{"formula": "Al2GaSb3", "sg": "R3", "xc": "DFT (r2SCAN)", "heat of formation [eV/atom]": -0.25}
{"formula": "PdPtNi2", "sg": "P4/mmm", "xc": "hybrid DFT (HSE06)", "magnetic moment [μB per atom]": 0.75}
{"formula": "MgIn2Te4", "sg": "I4/m", "xc": "PET-OMAD-S (machine-learned potential)", "elastic modulus C44 [GPa]": 8.16, "polycrystalline Poisson's ratio ν (Hill average)": 0.262, "polycrystalline P-wave velocity [km s⁻¹]": 2.308, "polycrystalline transverse sound velocity [km s⁻¹]": 1.310, "Debye temperature (elastic) [K]": 134.5}
{"formula": "LaYO3", "sg": "R-3", "xc": "rVV10", "remark": "doubtful: it includes the strain energy of another functional's geometry", "heat of formation [eV/atom]": -3.69}
{"formula": "Cs2LaBiTe4", "sg": "P2/m", "xc": "PET-OMat-S (machine-learned potential)", "heat of formation [eV/atom]": -1.06}
{"formula": "InAlPAs", "sg": "Pmm2", "xc": "BEEF-vdW", "atomic volume [Å³ per atom]": 25.0}
{"formula": "Cu2In2Sb", "sg": "P-3m1", "xc": "WC", "density of electronic states g(E) within roughly 0.2 eV on either side of the Fermi level [states/eV per atom]": 0.422}
{"formula": "cubic antiperovskite Li3OI", "xc": "DFT (PBEsol)", "atomic volume [Å³ per atom]": 13.8}
{"formula": "half-Heusler TiPtGe", "case": "[001] axis strained uniaxially by +1%", "xc": "DSH", "computed electronic band gap [eV]": 1.33}
{"formula": "In3BN3P", "sg": "P3m1", "xc": "PBEsol+D3(BJ)-ATM", "computed electronic band gap [eV]": 0.00}
{"formula": "W3TaSi8", "sg": "P4/mmm", "xc": "DFT (PBEsol)", "softest optical mode frequency at q = 0 (negative if unstable) [1/cm]": 92.60, "basal-plane resistivity due to electron-phonon scattering at 300 K [μΩ cm]": 15.10, "phonon-induced electrical resistivity in the c direction at 300 K [μΩ cm]": 31.44, "electron-phonon coupling strength λ": 0.181, "mean free path of electrons at 300 K [nm]": 18.38}
{"formula": "Mg2Hg3SeTe4", "sg": "R3m", "xc": "SCAN", "remark": "doubtful: it includes the strain energy of another functional's geometry", "heat of formation [eV/atom]": -0.48}